DFT results

Ge<sub>2</sub>HfN<sub>4</sub> [No. 164] was studied in r2SCAN+rVV10, where its ΔE<sub>f</sub> equals -0.7 eV atom⁻¹.
BrF<sub>3</sub>HSiY [No. 10] was studied in r2SCAN, where its ΔE<sub>f</sub> equals -2.6 eV atom⁻¹.
Within r2SCAN, LiMn3Ge2Te6 [C2/m] is found to have a ΔE<sub>f</sub> of -0.4 eV atom⁻¹.
HfRuP [P4/nmm] was studied in r2SCAN, where its ΔE<sub>f</sub> equals -1.0 eV atom⁻¹.
N<sub>4</sub>Ta<sub>3</sub>W [No. 187] was studied in r2SCAN, where its ΔE<sub>f</sub> equals -1.1 eV atom⁻¹.
Within r2SCAN, Li<sub>10</sub>P<sub>4</sub>Zn [No. 215] is found to have a ΔE<sub>f</sub> of -0.7 eV atom⁻¹.
Ba<sub>6</sub>CaGe<sub>4</sub>N<sub>12</sub>Sr<sub>3</sub> [No. 1] was studied in HSE06, where its ΔE<sub>f</sub> equals -0.6 eV atom⁻¹.
Within r2SCAN, CaY2Au6 [I4/mmm] is found to have a ΔE<sub>f</sub> of -0.8 eV atom⁻¹.
Within r2SCAN+rVV10, chalcopyrite GaInP<sub>2</sub> is found to have a ΔE<sub>f</sub> of -0.4 eV atom⁻¹.
Within r2SCANh, BaPt [No. 225] is found to have a ΔE<sub>f</sub> of -0.8 eV atom⁻¹.
Br<sub>3</sub>InMg [No. 148] was studied in r2SCAN+rVV10, where its ΔE<sub>f</sub> equals -1.3 eV atom⁻¹.
Within r2SCAN, ScAl5N5 [P3m1] is found to have a ΔE<sub>f</sub> of -1.4 eV atom⁻¹.
Ba<sub>2</sub>O<sub>12</sub>Sr<sub>2</sub>TlV<sub>3</sub> [No. 11] was studied in r2SCAN, where its ΔE<sub>f</sub> equals -2.9 eV atom⁻¹.
Within r2SCAN, SrBeSi [P63/mmc] is found to have a ΔE<sub>f</sub> of -0.3 eV atom⁻¹.
Within HSE06, O<sub>6</sub>Sr<sub>3</sub>Te [No. 14] is found to have a ΔE<sub>f</sub> of -2.4 eV atom⁻¹.
ClF<sub>3</sub>H<sub>7</sub>P [No. 1] was studied in r2SCAN+rVV10, where its ΔE<sub>f</sub> equals -1.0 eV atom⁻¹.